{"compound": "Ba3MgSb2O9", "space_group": "P63/mmc", "system": "N on O's site, site 6h at 0.52 0.04 0.25", "method": "r2SCAN with HSE06 band edges", "PL FWHM (300 K, electron capture, initial charge 0) [eV]": 0.68}
{"compound": "ilmenite-type LiNbO3", "space_group": "R-3", "system": "Mn on Li's site", "method": "r2SCAN with HSE06 band edges", "remark": "further charges may be stable", "PL FWHM (300 K, electron capture, initial charge +2) [eV]": 0.66}